Crystal & Symmetry & Method & Result \\
\hline
C9H7Mo2N7O6 & P-1 & r²SCAN+rVV10 & average Bader volume of Mo 9.5 Å^3; average Bader volume of C 9.9 Å^3; average Bader volume of O 15.8 Å^3; average Bader volume of N 12.9 Å^3; average Bader volume of H 5.6 Å^3 \\
CoNi$_{5}$Ir$_{2}$ & Pbam, #55 & DFT (r2SCAN) & average Bader volume of Co 9.8 Å^3; average Bader volume of Ni 10.2 Å^3; average Bader volume of Ir 16.3 Å^3 \\
Mg$_{6}$RhAg$_{5}$ & Immm, #71 & DFT (r2SCAN) & volume 17.4 Å3/atom \\
Ba$_{3}$Cu$_{2}$Sb$_{4}$ & C2/m, #12 & r²SCAN+rVV10 & λ$_{dip}$ (reflectance) 720 nm; R at the reflectance dip 31 % \\